Computed values

monoclinic C$_7$H$_6$P$_2$ (P2$_1$) by MS0 → calculated smallest direct gap 2.684 eV
21R-SiC, under an applied pressure of 6 GPa by r²SCAN → hole mass (harmonic mean over directions) 0.615 m_e; vs lab value: SiC (phase not stated) at ambient pressure: hole mass = 1 m_e (mean value)